Calculated properties

| formula | system | functional | remark | initial-state O 1s core-level shift (CLS) from the mean O binding energy in the defect-free film [eV] | change in the atom's initial-state O 1s binding energy on introducing the defect [eV] |
|---|---|---|---|---|---|
| amorphous InGaZnO4 of low density (5.53 g/cm³) | O atom (bonded to 1 Ga and 2 Zn; 3.81 Å from the defect) at interstitial H (charge +1; as a hydroxyl; nearest metals Ga at 2.5 Å, In at 2.7 Å, In at 2.7 Å, In at 2.8 Å and Zn at 3.1 Å) | r2SCAN | not checked against measurements; a learned potential made the glass; without the cell's charged background, about 0.2 eV higher per unit of positive charge; with the core hole its sign may differ | 0.03 | 0.09 |